DFT (r2SCAN) gives Au$_{6}$Ga$_{2}$Y (C2/m, no. 12) a resistivity times mean free path along worst axis of 17.0 ×10⁻¹⁶ Ω m².

DFT (r2SCAN) gives GeMnNiRh (I$\bar{4}$m2, no. 119) a resistivity times mean free path along worst axis of 19.5 ×10⁻¹⁶ Ω m² and a spin polarisation of current of 40 %.